DFT results

* otherwise H-covered Si(001)-2×1, with its top layer of Ge, gain peak (mostly the symmetric stretch of H bonded to B and Ge) in the infrared difference spectrum (after less before, reacting groups only, field normal to the surface, 20 cm-1 line width) of the step B2H6(g) → BH3* + BH3(g) (at the two atoms of one dimer (bare Ge and bare Ge)), 2.4 nm² cell: r2SCAN+rVV10 (remark: not checked against measurements; this method's intensities are noisy on Si and Ge, and weak ones by twofold or more; the product may have lower forms) IR intensity increase ΔI per cell, as one line of the same peak height 8.3 km/mol